First-principles data

HSE06 run on V_O with 2 N substituting for 2 adjacent O, near the amorphous Al₂O₃/amorphous SiO₂ interface, 0.6 Å from interface 1 on the amorphous Al₂O₃ side (remark: one site in one model; a metastable level; the glass itself may hold the carrier; a nearby site is lower; a lower state of another sort isn't counted; includes a wider rearrangement of the stack; this method missed its lab check) finished: thermodynamic transition level ε(+1/0) relative to the valence band maximum of amorphous Al₂O₃ = 0.55 eV